Formula, Space group, System, Method, Remark, Result, experimental value
Y6WO12, R-3, +2% uniaxial strain along [0001], TASK, -, hole effective mass (harmonic mean over directions) 2.234 mₑ, -
MgSn₂As₂, No. 36, +2% strain applied along the [100] axis, HSE06 hybrid DFT, -, theoretical E_g 0.00 eV, -
triiron nitride, No. 187, -, HSE06 hybrid DFT, -, theoretical E_g 0.00 eV, -
InSbTe₂, No. 123, -, r2SCAN meta-GGA, -, relative energy E_rel (reference: R3̄m ordering) 1.047 meV per atom, -
CuWS₄, No. 13, 4 GPa, r2SCAN meta-GGA, -, distance from copper to the furthest atom in its first coordination sphere 2.482 Å; volume change -5.429 %, -
BaRuN₃, No. 26, -, OFR2, -, enthalpy of formation -0.38 eV per atom, -
Co₂PtSiGe, No. 38, 4 GPa, r2SCAN meta-GGA, -, net magnetic moment μ 0.00 μ_B/atom, -
Hf₃SbN, No. 221, -, GGA-PBEsol, -, electronic density of states near the Fermi level (within about 0.2 eV) 1.359 states/eV per atom, -
HfNb₃Co₈Al₄, No. 221, -, r2SCAN meta-GGA, -, enthalpy of formation -0.50 eV per atom, -
L12 VPd₃, -, -, GGA-PBEsol, without LO-TO splitting, highest Γ-point phonon frequency 222 cm^-1, -
PbHgSeTe, No. 156, -, r2SCAN meta-GGA, -, enthalpy of formation -0.25 eV per atom, -
CoRhF6, R-3, -, HSE06 hybrid DFT, -, net magnetic moment μ 0.50 μ_B/atom, -
CdMnS₂, No. 8, -, r2SCAN meta-GGA, -, theoretical E_g 1.83 eV, "Mn0.5Cd0.5S (alloy): optical gap = 2.24 eV (powder, direct-gap plot, (αhν)^2, diffuse reflectance Tauc plot)"
CaCrRh₂, No. 123, -, GGA-PBEsol, -, lattice constant a 2.962 Å; lattice constant c 7.225 Å; ρ 7.804 g/cm3; mean NN distance 2.647 Å; shortest bond length from Cr to its first coordination sphere 2.542 Å; distance from chromium to the furthest atom in its first coordination sphere 2.542 Å, -
Ru₂NiCu₅, No. 156, -, PET-OMat-S (machine-learned potential), without LO-TO splitting, highest Γ-point phonon frequency 269 cm^-1, -
LaErLi₂Si₂, No. 164, -, PET-OMat-S (machine-learned potential), -, cell volume per atom 21.0 Å^3/atom, -